First-principles data

- Zr-Ta-Fe compound ZrTaFe2 (P4/mmm, no. 123): hybrid DFT (HSE06) density of states within about 0.2 eV of the Fermi level 0.600 states/eV per atom, spin polarisation near the Fermi level -31.96 %, largest spin moment on one atom 2.895 μB
- Sr2CaTe3 (strontium calcium telluride) (P-3m1, no. 164): DFT (LDA) lowest optical phonon at the zone centre (negative if imaginary) 69.30 cm⁻¹
- Ca-Y-Pt-Zn compound CaY3Pt4Zn2 (C2, no. 5), on the lattice of CaY3Pt4Cd2: DFT-PBEsol lowest optical phonon at the zone centre (negative if imaginary) 61.72 cm⁻¹
- ordered Y2Se0.5S1.5Te (C2, no. 5): TASK (remark: doubtful) mean electron effective mass 0.48 m_e
- ordered HgSn0.5Si0.5As2 (I-4, no. 82): DFT (LDA) volume 25.4 Å³/atom
- LuSc3O6 (R3): DFT (r2SCAN) mean electronic relative permittivity 4.299, long-wavelength refractive index (mean over directions) 2.073, birefringence (extraordinary less ordinary index) -0.069
- Cs2Rb2AuI3 (cesium rubidium gold iodide) (Cmmm, no. 65): optB88-vdW calculated band gap 3.32 eV
- YCuMnGe2 (yttrium copper manganese germanide) (I-4m2, no. 119): DFT-PBEsol net magnetic moment 0.62 μB/atom